compound	space group	case	theory	remark	result
Sc₈Ge₃BiTe₄	R-3m, #166	-	MGGAC	-	density of states within about 0.4 eV of the Fermi level 0.231 states/eV per atom
Sc₄SbTe₃	Pmm2, #25	-	HISS	-	density of states within about 0.4 eV of the Fermi level 0.395 states/eV per atom
MgRh₄Zn₂In	P4/mmm, #123	neutral In_Zn center (site 2 of 2), periodic cell with 32 atoms	hybrid DFT (HSE06)	-	density of states within about 0.4 eV of the Fermi level 0.308 states/eV per atom
HfZr₃Se₆Te₂	P3m1, #156	neutral Seᵢ center, periodic cell with 36 atoms	DFT (r2SCAN)	-	density of states within about 0.4 eV of the Fermi level 0.220 states/eV per atom
Sc₃Zn₄Si₂	P31m, #157	-	DFT (PBEsol)	-	density of states within about 0.4 eV of the Fermi level 0.364 states/eV per atom
Ta₆W₅Ru	Immm, #71	neutral Hᵢ center, periodic cell with 24 atoms	r2SCAN+SOC	-	density of states within about 0.4 eV of the Fermi level 0.470 states/eV per atom
SrYNi₂Ge₄	C2, #5	Ba_Sr center, 1 out of 4	optPBE-vdW	-	density of states within about 0.4 eV of the Fermi level 0.446 states/eV per atom
BaCuSn	P6₃/mmc, #194	neutral V_Ba center, periodic cell with 24 atoms	optPBE-vdW	-	density of states within about 0.4 eV of the Fermi level 0.804 states/eV per atom
TiCuAl	Amm2, #38	Ag_Cu center (site 2 of 3), 1 out of 12	optPBE-vdW	-	density of states within about 0.4 eV of the Fermi level 0.811 states/eV per atom; spin polarisation near the Fermi level -6.12 %; net spin moment of the cell 12.24 μB; largest spin moment on one atom 0.866 μB
Co₃Pt₂Ni₃	P-4m2, #115	neutral Pt_Co center (next to 2 Co, 6 Ni and 4 Pt), periodic cell with 32 atoms	DFT (r2SCAN)	-	density of states within about 0.4 eV of the Fermi level 0.848 states/eV per atom; spin polarisation near the Fermi level -65.58 %; net spin moment of the cell 35.02 μB; largest spin moment on one atom 2.148 μB
TiMnFeAl	F-43m	-	DFT (PBEsol)	-	density of states within about 0.4 eV of the Fermi level 0.849 states/eV per atom; spin polarisation near the Fermi level -75.71 %; largest spin moment on one atom 1.570 μB
fcc NpH₂	-	Hf_Np center, 1 out of 16	DFT (PBEsol)	not the ground state	density of states within about 0.4 eV of the Fermi level 1.396 states/eV per atom; spin polarisation near the Fermi level 76.09 %; net spin moment of the cell 57.63 μB; largest spin moment on one atom 2.906 μB
TiNb10	C2/m	Mo substituting for Nb (site 1 of 5), 1 in 30	HSEsol	-	density of states within about 0.4 eV of the Fermi level 1.160 states/eV per atom
Pd₂AuBi₄	R-3m, #166	-	DFT (PBEsol)	-	density of states within about 0.4 eV of the Fermi level 0.419 states/eV per atom
Sc₆Ru₅Co	Immm, #71	-	AM05	-	density of states within about 0.4 eV of the Fermi level 0.965 states/eV per atom
Nb₂V₃Fe	P6₃/mmc, #194	neutral Fe_Nb center, periodic cell with 36 atoms	DFT (PBEsol)	-	density of states within about 0.4 eV of the Fermi level 1.067 states/eV per atom; spin polarisation near the Fermi level 1.53 %; net spin moment of the cell 3.628 μB; largest spin moment on one atom 2.506 μB
Ru₃Rh₂Co₅	P3m1, #156	-	SOGGA11	doubtful	density of states within about 0.4 eV of the Fermi level 1.253 states/eV per atom; spin polarisation near the Fermi level -7.30 %; largest spin moment on one atom 1.683 μB
Zr10MnSb5	C2	neutral Sb vacancy (next to 10 Zr), 32-atom cell	r2SCAN+rVV10	-	density of states within about 0.4 eV of the Fermi level 0.820 states/eV per atom; spin polarisation near the Fermi level 5.02 %; net spin moment of the cell 5.28 μB; largest spin moment on one atom 3.644 μB
Pd₅CuIn₂	Pbam, #55	-	r2SCAN+SOC	-	density of states within about 0.4 eV of the Fermi level 0.352 states/eV per atom
ScFeSi	P4/nmm, #129	Os_Fe center, 1 out of 8	optPBE-vdW	-	density of states within about 0.4 eV of the Fermi level 0.766 states/eV per atom
Ta₂Si	I4/mcm, #140	Ti_Si center, 1 out of 8	DFT (r2SCAN)	-	density of states within about 0.4 eV of the Fermi level 0.673 states/eV per atom
LaYSbBi	R3m	-	hybrid DFT (HSE06)	-	density of states within about 0.4 eV of the Fermi level 0.111 states/eV per atom
Ta₄NbC₄	I4/m, #87	N_C center, 1 out of 16	hybrid DFT (HSE06)	-	density of states within about 0.4 eV of the Fermi level 0.268 states/eV per atom
VSi₂	Fddd, #70	-	DFT (r2SCAN)	doubtful: the cell's symmetry or starting geometry may have kept it from a lower structure	density of states within about 0.4 eV of the Fermi level 0.470 states/eV per atom
GeSi₇	R-3m, #166	Sb_Si center (next to 6 Si), 1 out of 28	BLYP	-	density of states within about 0.4 eV of the Fermi level 0.460 states/eV per atom
A15 Mo₃Al	-	Pb_Mo center, 1 out of 24	optB88-vdW	-	density of states within about 0.4 eV of the Fermi level 0.556 states/eV per atom
Nb₁₀Si₆C	P-31m, #162	-	optB88-vdW	-	density of states within about 0.4 eV of the Fermi level 0.487 states/eV per atom
Zr₆AuSn₂	P31m, #157	neutral Au_Sn center, periodic cell with 27 atoms	DFT (r2SCAN)	-	density of states within about 0.4 eV of the Fermi level 1.021 states/eV per atom
LaPdAuSn2	P-1	neutral La-on-Pd antisite, 30-atom cell	DFT (PBEsol)	-	density of states within about 0.4 eV of the Fermi level 0.450 states/eV per atom
YScAgCu	P4mm	Cd substituting for Cu, 1 in 8	hybrid DFT (HSE06)	-	density of states within about 0.4 eV of the Fermi level 0.583 states/eV per atom
SnZnGe₂O₆	R3, #146	neutral V_Sn center, periodic cell with 40 atoms	r2SCAN+D3(BJ)-ATM	-	density of states within about 0.4 eV of the Fermi level 0.014 states/eV per atom
Hf₃Zr₃CN₅	P3m1, #156	neutral V_N center (site 5 of 5), periodic cell with 36 atoms	MS-B86bl	-	density of states within about 0.4 eV of the Fermi level 0.263 states/eV per atom